Simulation summary

Crystal; Space group; Method; Formation energy [eV per atom]
orthorhombic Ca2TcC2; #62; PBEsol; 0.02
monoclinic Cd2GaNbO6; #14; r2SCANh; -2.07
tetragonal LaPt2O4; #131; r2SCAN; -1.74
trigonal Ti3Ag5Au2C2; #164; r2SCAN; -0.44